c-indium oxide, Ni substitutional on In, charge -1, spin 1, on the In site with 6 O at a mean 2.18 Å, about S6 symmetry, nucleus: In with 6 O at 2.17 to 2.19 Å, 5.08 Å from the atom with the most spin, mean of 6 alike / DFT-HSE06 / CQ(¹¹⁵In) 152 MHz / asymmetry parameter of the electric-field-gradient (EFG) tensor 0.01 / ∫(ρ↑ − ρ↓) dV over the atom's Voronoi cell 0.000 electrons
adsorbate-free Cu(100) surface, ordered monolayer of the thiol C2H6S (R-SH → RS* + ½ H2, R = ethyl), surface density 3.94 molecules per nm², 1 in each cell / rev-vdW-DF2 (remark: this kind of calculation missed its lab check; without the metal adatoms that real thiolates bind) / molecular layer thickness, taken as the vertical distance from the uncoated surface's top atom to the layer's top atom, H not counted 3.4 Å
orthorhombic NiSi (nickel monosilicide) (space group Pnma, #62), Ru substitutional on Ni / RPBE (remark: not checked against measurements) / E_f − E_f,min for Ru sites, Ni-rich limit bounded by zero native defect formation energy 0.00 eV / E_f − E_f,min for Ru sites, Si-rich limit bounded by zero native defect formation energy 0.00 eV / E_f − E_f,min for Ru sites at mid-range chemical potentials 0.00 eV
breakup of surface-bound SiFI3 into surface-bound SiI3 and F fragments on (021)-oriented, Si-terminated C49 TiSi2 (crystal axes chosen so that a < c < b) / r²SCAN+rVV10//rev-vdW-DF2 (remark: not checked against measurements; the surface itself rearranges; an adsorbate has partly split) / energy of reaction with all species adsorbed separately -0.87 eV
gaseous PtO, name: platinum monoxide / CCSD(T)//ωB97X-D3(BJ) (remark: not checked against measurements) / vertical IP 9.93 eV
SiCl3N(C(CH3)(NCH3))(CH3) adsorbate on the Ni-terminated δ-Ni2Si(100) slab (bulk lattice constants b < a < c) / detailed balance with unit sticking on r²SCAN+rVV10//rev-vdW-DF2 (remark: the same calculation in rev-vdW-DF2 missed its lab check on binding energies; a lower, chelated state may have been missed; some starts fell apart, so it may be short-lived) / log10 of the desorption rate constant in s⁻¹ at 200 °C 1.7 / log10 of the desorption rate constant in s⁻¹ at 300 °C 4.8 / log10 of the desorption rate constant in s⁻¹ at 400 °C 6.9
Al0.67Sc0.33N (wurtzite), Ga content 16.7% of cation sites, zero stress, one Al24Sc16Ga8N48 special quasirandom structure (SQS) / DFT-HSE06 (remark: this method missed its lab check) / calculated E_gap (counting any defect levels) 4.60 eV
chd adsorbed on Si-terminated tetragonal MoSi2(112), chd: 1,3-cyclohexadiene / detailed balance with unit sticking on rev-vdW-DF2 (remark: this method missed its lab check on binding energies) / log10 of the desorption rate constant in s⁻¹ at 200 °C -2.1 / log10 of the desorption rate constant in s⁻¹ at 300 °C 1.5 / log10 of the desorption rate constant in s⁻¹ at 400 °C 3.9
tetragonal Al3Ti (titanium trialuminide) (space group I4/mmm, #139), freestanding 0.69-nm-thick (112)-oriented thin film, D022 structure, 3 atomic layers / DFT-r2SCAN (remark: not checked against measurements; magnetic here, unlike the bulk, perhaps spuriously) / excess energy with respect to bulk at 0 K 0.464 eV atom⁻¹ / excess energy per unit nominal surface area at 0 K 1.63 J/m²
diamond cubic silicon (space group Fd-3m, #227), complex of H in an interstitial position and a substitutional Bi dopant, charge 0, atom: Si with 1 H at 1.54 Å, 3 Si at 2.33 Å and 1 Bi at 2.90 Å, 1.5 Å from the defect / HSE06 ΔSCF on r²SCAN geometries (remark: such values missed their lab check; one k-point can split like atoms by about 0.3 eV; the frozen core may make Si's shifts 10 to 20% too large; it gave Si-H's shift the wrong sign) / Si 2p core-level shift (CLS) referenced to the ideal bulk crystal -0.12 eV
amorphous TiO2 surface bearing 4.1 OH groups per nm², HfCl4 adsorbed on a full inhibitor layer of 3-hexyne (bound by hexyne + H* → C6H11*; 2.7 per nm²), cell footprint 1.46 nm² / r²SCAN+rVV10 (remark: not checked against measurements; one patch of a glass that a learned potential made) / energy change on adsorption of the intact molecule (negative if bound) -1.92 eV
gaseous GeMe3(CH2Ph), name: (benzyl)trimethylgermane / ωB97M-V//ωB97X-D3(BJ) / C 2p character of the vertically ionized orbital 90 % / Ge 4p character of the vertically ionized orbital 5 % / rms radius of the hole orbital for vertical ionization 2.3 Å
gas-phase dissociative electron attachment e⁻ + AlCl2(OSiMe3) → AlCl2 + OSiMe3⁻ / ωB97M-V//ωB97X-D3(BJ) (remark: not checked against measurements) / thermochemical threshold at 0 K 2.85 eV
the aqueous reaction CH3COOH + Ga(OH)2(OGa(OH)2(H2O))(H2O) → Ga(OH)2(OC(O)(CH3))(H2O) + Ga(OH)3(H2O), undissociated molecules at 1 mol/L in pure water, no explicit solvent / ωB97M-V/C-PCM//B3LYP-D4 (remark: checked against only a few measurements) / free energy of reaction ΔGr (T = 25 °C) 27.3 kJ/mol
low-density amorphous InGaZnO4 (5.53 g/cm³), O atom (bonded to 3 In; 2.77 Å from the defect) at an O vacancy holding one H (charge +1; as H on metal; the missing O was bonded to 3 In and 1 Ga; nearest metals Ga at 1.9 Å, In at 2.5 Å, In at 2.5 Å, In at 2.6 Å and Ga at 3.3 Å) / DFT-r2SCAN (remark: such values missed their lab check; a learned potential made the glass) / electric quadrupole coupling constant C_Q of the O-17 nucleus 3.66 MHz / EFG tensor asymmetry 0.55
O at the asymmetric 52.2° grain boundary (3 -4 0)/(2 -11 10) (Σ75) in bcc Mo, lowest arrangement found, 1.34 solute atoms per nm² / r²SCAN + Landauer transport (remark: this method missed its lab check on pure metals' clean boundaries) / excess specific resistance relative to the clean boundary 0.056 fΩ m² / RA product 1.00 fΩ m² / average reflection probability R for electrons incident from the (3 -4 0) grain 54.4 % / average reflection probability R for electrons incident from the (2 -11 10) grain 53.7 % / ballistic Landauer conductance per unit area 0.5408 ×10¹⁵ S/m²
FeB-type titanium monosilicide, r2SCAN-relaxed structure, b < c < a / r²SCAN + Boltzmann transport with a constant mean free path (remark: this method missed its lab check; the bands' parts of the mean Hall coefficient nearly cancel, so unequal scattering could change even its sign) / apparent carrier concentration from the magnitude of the mean Hall coefficient at 295 K 0.673 ×10²² cm⁻³ / ratio of Hall mobility to mean free path (in nm) at 295 K 2.98 cm² V⁻¹ s⁻¹
dried amorphous SiO2 surface exposing strained Si sites (free OH density 1.4 nm⁻²), reaction RuO4 → RuO4* (with its Ru=O added across a bond of the surface's Si, which opens), 1.45 nm² surface unit cell, gas-phase pressure of 10 Pa / transition-state theory on rev-vdW-DF2//r²SCAN+rVV10 (remark: this method missed its lab check on sticking probabilities; no saddle was found; one patch of a glass that a learned potential made; the product can fall back, so it assumes a further step that takes 1 s; the slab has a lower form) / log10 of the net rate per site in s⁻¹ at 150 °C, for this reaction in the absence of competing ones -5.3 / log10 of the net rate per site in s⁻¹ at 250 °C, for this reaction in the absence of competing ones -6.8 / log10 of the net rate per site in s⁻¹ at 350 °C, for this reaction in the absence of competing ones -7.8 / log10 of the net rate per site in s⁻¹ at 450 °C, for this reaction in the absence of competing ones -8.5
gas-phase reaction RhCp(CO)2 → Rh(CO)2 + Cp / CCSD(T)//PBE0-D3(BJ) (remark: not checked against measurements) / bond dissociation energy at 298 K (as an enthalpy) 394.9 kJ/mol
gas-phase dissociative ionization e⁻ + ZnCpEt → ZnCp⁺ + C2H5 + 2 e⁻ / B2GP-PLYP-D3(BJ)//ωB97X-D3(BJ) (remark: not checked against measurements) / thermochemical threshold at 0 K 10.28 eV
hexagonal lanthanum oxide (space group P-3m1, #164), Mn substitutional on La, μ_tot(q = +1) = 3 μB, μ_tot(q = 0) = 4 μB, q = +1 in a metastable atomic configuration / HSE06 + one-dimensional multiphonon theory (remark: one charge is never the lowest (negative U); may be a broken-symmetry spin state; the host also self-traps holes; from an extrapolated curve; such values missed their lab check badly, and real capture can be far faster) / σp (direct multiphonon, 300 K, q = 0) 3e-15 cm² / σp (direct multiphonon, 150 K, q = 0) 3.6e-15 cm² / σp (direct multiphonon, 450 K, q = 0) 2.7e-15 cm² / direct multiphonon hole capture coefficient at room temperature for the defect in charge state 0 2.4e-08 cm³/s / activation energy of the hole capture cross section near 300 K for charge state 0 -0.01 eV
4H-SiC(0001), with one OH on each top Si atom, reaction O-H* + MoO2Cl2 → O-MoOCl2(OH)*, 0.98 nm² cell / HSE06-D3(BJ)//r²SCAN+rVV10 (remark: r2SCAN+rVV10 missed its lab check on barriers; a higher saddle may lie on the way; a lower path may exist; an unconfirmed saddle; on the hexagonally stacked one of this polytype's two terraces) / activation barrier relative to the adsorbed state 1.66 eV / saddle-point energy relative to the isolated reactants 1.15 eV
beta-Si3N4 (space group P63/m), Bi on Si's site, net spin 0 μB at charge -1 and 1 μB at charge -2 / HISS (remark: it has rearranged away from the named sites; such barriers missed their lab check, and real ones can be far lower) / classical thermal barrier for electron capture from the 1D configuration-coordinate model, starting charge state -1 0.00 eV / activation barrier for capture of an electron at charge -1, Marcus model 0.00 eV
amorphous Ga-Zn oxide (Ga:Zn = 2:1), O atom (bonded to 2 Ga and 1 Zn; 2.53 Å from the defect) at an O vacancy holding two H (charge +2; as one H on metal and a hydroxyl; the missing O was bonded to 3 Ga; nearest metals Ga at 1.6 Å, Ga at 2.0 Å, Ga at 2.3 Å, Zn at 3.1 Å and Ga at 3.2 Å) / LAK on r²SCAN geometries (remark: such values missed their lab check; a learned potential made the glass) / electric quadrupole coupling constant C_Q of the O-17 nucleus 5.35 MHz
missing O atom with 2 F atoms added, near the boundary of amorphous SiO2 on amorphous InGaZnO4, in the amorphous InGaZnO4, 0.7 Å away from interface 2 / DFT-HSE06 (remark: one site in one model; a lower structure may be missing; not checked against measurements) / ΔE_pass relative to F2 molecules, EF at mid-gap of a-InGaZnO4 (negative = exothermic) -5.02 eV / passivation reaction energy (negative if exothermic) from 2 HF, releasing H2, Fermi level at mid-gap of amorphous InGaZnO4 0.79 eV
a-In–Ga–Zn–O with cation ratio In:Ga:Zn = 2:1:2, O atom (neighbours Zn at 1.93 Å (which has 3 O), In at 2.04 Å (5 O), In at 2.09 Å (5 O); 3.02 Å from the defect) at an O vacancy (charge +1; the missing O was bonded to 1 In and 3 Zn; nearest metals Zn at 1.5 Å, Zn at 2.1 Å, In at 2.5 Å, Zn at 3.5 Å and Ga at 3.6 Å) / HSE06 on r²SCAN geometries (remark: not checked against measurements; a learned potential made the glass; it may ionize in a larger cell; this form is never the stable one in HSE06) / ¹⁷O isotropic hfcc -31.4 MHz / ¹⁷O HFC tensor principal value of least magnitude -24.3 MHz / principal value of A(¹⁷O) with the second-largest magnitude -24.8 MHz / ¹⁷O hyperfine coupling Azz (largest-magnitude principal value) -45.1 MHz
beryllium-doped InAs (F-43m) with a dopant concentration of 5.6×10²⁰ atoms/cm³ (3.12% of the indium replaced), neutral dopant superlattice, r2SCAN+rVV10 cell parameters of the undoped host / DFT-r2SCAN (remark: not checked against measurements) / Δ(EV − EF) due to SOC for the undoped host with rigid bands at the same hole concentration p 0.095 eV
amorphous In-Ga-Zn oxide (In:Ga:Zn = 1:2:1), O atom (bonded to 2 Ga and 1 Zn; to 3 Ga and 1 Zn without the defect; 2.65 Å from the defect) at an O vacancy (charge 0; the missing O was bonded to 1 In, 2 Ga and 1 Zn; nearest metals Ga at 1.6 Å, In at 1.7 Å, Ga at 2.1 Å, Zn at 2.5 Å and Zn at 3.6 Å) / DFT-r2SCAN (remark: not checked against measurements; a learned potential made the glass; with the core hole its sign may differ) / initial-state O 1s core-level binding energy shift relative to the O average in the defect-free film -0.01 eV / O 1s binding energy shift in the initial-state approximation, relative to the same atom without the defect 0.22 eV
substitutional Si on the Al site at the Σ7(321)[-111] symmetric tilt grain boundary in CsCl-type NiAl, with 3.26 solute atoms per square nanometre / LAK + Landauer transport (remark: the same calculation in r2SCAN missed its lab check on pure metals' clean boundaries; may not be converged) / excess specific resistance relative to the clean boundary 0.072 fΩ m² / RA product 0.862 fΩ m² / mean reflection coefficient for electrons 47.4 % / ballistic Landauer conductance per unit area 0.5493 ×10¹⁵ S/m²
gaseous MoCl(OEt), name: chloro(ethoxo)molybdenum / binary-encounter-Bethe (BEB) theory on Hartree-Fock orbitals with an ωB97M-V threshold (remark: not checked against measurements; Hartree-Fock's electronic state may differ from DFT's) / total ionisation cross section σ_ion for 50 eV electrons 13.7 Å² / total ionisation cross section σ_ion for 70 eV electrons 14.6 Å² / total ionisation cross section σ_ion for 100 eV electrons 14.4 Å² / total ionisation cross section σ_ion for 200 eV electrons 11.6 Å² / total ionisation cross section σ_ion for 500 eV electrons 6.87 Å² / total ionisation cross section σ_ion for 1000 eV electrons 4.18 Å²
gaseous SiMeF, name: fluoro(methyl)silicon / ωB97M-V//ωB97X-D3(BJ) / GS spin multiplicity 1
Cl on O's site in amorphous In-Zn oxide (In:Zn = 1:1), mean over sites, Fermi level at the conduction band minimum, against ½Cl2 and ½O2 / DD-PBE0 (remark: a learned potential made the glass; not checked against measurements; some sites trap no further electrons) / E_f (q = +1) 1.52 eV